1. Pt5NiGeSi2 in Amm2, (010) face, film 17.3 angstroms in thickness: r2SCAN+rVV10 (remark: doubtful: it includes the strain energy of another functional's geometry) surface energy σ 1.91 J/m2
2. SnGe4Se2Te3 in R3m, (11-20) face, film 6.2 angstroms in thickness: HSE06 (remark: doubtful: the cell's symmetry or starting geometry may have kept it from a lower structure) surface energy σ 0.30 J/m2
3. YbPb in P4/mmm, (110) face, film 10.0 angstroms in thickness: PBEsol surface energy σ 0.69 J/m2
4. KCdBiCl6 in P312, (11-20) face, film 13.8 angstroms in thickness: PBEsol surface energy σ 0.20 J/m2
5. InGaNAs in Pmc21, (110) face, film 6.6 angstroms in thickness: r2SCAN+D4 surface energy σ 0.81 J/m2
6. Sc6ZnAl5 in Cmmm, (010) face, film 21.2 angstroms in thickness: MACE-MPA-0 (machine-learned potential) surface energy σ 1.30 J/m2
7. Sr2TeBr2 in P-3m1, (11-20) surface, 9.5 Å film: HSE06 surface energy σ 0.39 J/m2
8. YSc2N in R-3m, (11-20) face, film 9.7 angstroms in thickness: SevenNet-0 (machine-learned potential) surface energy σ 0.94 J/m2
9. MgCdTe2 in Cm, (010) surface, 6.9 Å film: BLYP (remark: doubtful: it includes the strain energy of another functional's geometry) surface energy σ 0.25 J/m2
10. IrNiSn4 in P4/mmm, (101) surface, 7.2 Å film: r2SCAN surface energy σ 0.71 J/m2
11. La2Ir in P-3m1, (10-10) face, film 14.6 angstroms in thickness: WC (remark: doubtful: it includes the strain energy of another functional's geometry) surface energy σ 0.95 J/m2
12. V3W3Ge2 in R32, (10-10) face, film 7.9 angstroms in thickness: PET-OMat-S (machine-learned potential) surface energy σ 2.42 J/m2
13. RbCuCl3 in I4/mmm, (100) surface, 6.8 Å film: r2SCAN+SOC (remark: doubtful: it includes the strain energy of another functional's geometry) surface energy σ 0.20 J/m2
14. Hf2CuIn in I4/mmm, (100) surface, 6.6 Å film: HSE06 (remark: doubtful: it includes the strain energy of another functional's geometry) surface energy σ 1.77 J/m2
15. BaSnS3 in Pnma, (001) face, film 21.8 angstroms in thickness: HSE06 surface energy σ 0.55 J/m2
16. HfSnSe2Te2 in C2/m, (100) face, film 18.6 angstroms in thickness: HSE06 (remark: doubtful: it includes the strain energy of another functional's geometry) surface energy σ -0.02 J/m2
17. Mg2HgSe3 in Cc, (010) surface, 19.1 Å film: HSE06 surface energy σ 0.33 J/m2
18. CaMg6Y2 in P6/mmm, (11-20) surface, 13.5 Å film: r2SCAN surface energy σ 0.93 J/m2
19. wolframite-type GaNbO4, (001) face, film 12.4 angstroms in thickness: r2SCAN surface energy σ 1.44 J/m2
20. MnCoPtGa in F-43m, (110) face, film 6.3 angstroms in thickness: PET-OMat-S (machine-learned potential) surface energy σ 1.57 J/m2
21. Sc2Te3 in R-3c, (10-11) face, film 8.9 angstroms in thickness: LDA (remark: doubtful: it includes the strain energy of another functional's geometry) surface energy σ 0.84 J/m2
22. Hf6AgSb2 in P-62m, (10-10) face, film 6.7 angstroms in thickness: HSE06 (remark: doubtful: it includes the strain energy of another functional's geometry) surface energy σ 1.78 J/m2
23. Sr2ZnPAs in P21/m, (100) face, film 14.1 angstroms in thickness: PBEsol+D3(BJ) (remark: doubtful: it includes the strain energy of another functional's geometry) surface energy σ 0.72 J/m2
24. Ti2Ge in I4/mcm, (101) face, film 3.9 angstroms in thickness: PBEsol surface energy σ 2.01 J/m2
25. MgFeIr2 in Fm-3m, (110) face, film 4.3 angstroms in thickness: PBEsol surface energy σ 1.82 J/m2
26. Hf2AlN MAX phase in P63/mmc, (11-20) face, film 7.9 angstroms in thickness: HSE06 (remark: doubtful: it includes the strain energy of another functional's geometry) surface energy σ 2.17 J/m2
27. Au2Sn3 in R-3c, (10-10) face, film 8.4 angstroms in thickness: r2SCAN surface energy σ 0.47 J/m2
28. AuGaSe2 in I-42m, (101) face, film 15.4 angstroms in thickness: PBEsol surface energy σ 0.29 J/m2
29. YZr2Ga in Cmcm, (010) face, film 10.3 angstroms in thickness: rMS-RPBEl (remark: doubtful: it includes the strain energy of another functional's geometry) surface energy σ 0.83 J/m2
30. Li2CaAg2P2 in R-3m, (10-11) face, film 3.6 angstroms in thickness: PET-OMat-S (machine-learned potential) surface energy σ 0.88 J/m2
31. Cs2KI3 in P-3m1, (11-20) face, film 5.2 angstroms in thickness: HSE12s (remark: doubtful: it includes the strain energy of another functional's geometry) surface energy σ 0.13 J/m2
32. Ti5NbRu6 in Immm, (001) surface, 6.5 Å film: r2SCAN+SOC (remark: doubtful: it includes the strain energy of another functional's geometry) surface energy σ 2.73 J/m2